Simulation summary

formula & symmetry & functional & result & experiment \\
\hline
FeSi & P6/mmm & r2SCAN+SOC & magnetization M 0.68 μB/atom & FeSi (phase not stated): saturation moment per atom = 0.1 μB (5 K, disordered alloy, per Fe atom, magnetisation measurements) \\
rhombohedral CuIn$_{2}$ & R$\bar{3}$m & DFT (LDA) & average DOS within approximately ±0.2 eV of the Fermi level 0.394 states/eV per atom; mean Fermi speed 11.77 10⁵ m/s & - \\